Calculated properties

Calculations on the zinc–vacancy pair moving on the calcium sublattice in α-calcium fluoride (path: the lowest for long-range travel, charge -2) with DFT (r2SCAN) (remark: a rival form or path lies close; not checked against measurements) yield an E_m(ΔV/V_0 = -1.5%, hydrostatic strain) of 1.873 eV, an E_m(ΔV/V_0 = +1.5%, hydrostatic strain) of 1.662 eV, an E_m at +2% biaxial (001) in-plane strain, most favourable orientation of 1.477 eV, a migration energy at -1% strain under uniaxial stress along [110], most favorable orientation of 1.727 eV and a migration energy at +1% strain under uniaxial stress along [110], most favorable orientation of 1.715 eV.

Calculations on Ni migration by the vacancy mechanism in theta-TaN in P-6m2 (path: the lowest for long-range travel within one plane, on Ta's site, paired with a vacancy of Ta) with DFT-PBEsol (remark: a rival form or path lies close; a doubtful electronic state; not checked against measurements) yield an E_m(ΔV/V_0 = -1.5%, hydrostatic strain) of 2.994 eV, an E_m(ΔV/V_0 = +1.5%, hydrostatic strain) of 2.906 eV, a diffusion barrier at -2% equibiaxial strain in the (001) plane of 3.275 eV, a diffusion barrier at +2% equibiaxial strain in the (001) plane of 2.512 eV, a migration energy at -1% strain under uniaxial stress along [100], most favorable orientation of 2.933 eV and a migration energy at +1% strain under uniaxial stress along [100], most favorable orientation of 2.851 eV.